DFT results

Task: estimate the r2SCAN result for Fe4ZrSi2 (space group Pnnm).
Answer: wavenumber shift per unit pressure of the highest-lying mode 4.7 cm-1/GPa, −∂ln ν/∂ln V for the topmost phonon mode 1.66, lowest mode Grüneisen constant from 50 cm-1 upwards 0.42 and bulk modulus 149 GPa

Task: estimate the r2SCAN result for AuMgF5 (space group P-1).
Answer: Mg RMS displacement per axis at 298 K 0.099 angstrom, Au RMS displacement per axis at 298 K 0.095 angstrom and F RMS displacement per axis at 298 K 0.134 angstrom